{"formula": "CaO₂", "sg": "Pna2₁", "case": "(100) face, slab thickness = 7.0 Å", "xc": "TM", "remark": "doubtful: it includes the strain energy of another functional's geometry", "specific surface energy [J/m^2]": 1.28}
{"formula": "ordered HfS₀.₅Se₁.₅", "sg": "Pmn2₁", "case": "sheet, 3-layer slab", "xc": "DFT-LDA", "remark": "doubtful", "conduction band minimum below the vacuum level [eV]": 5.32}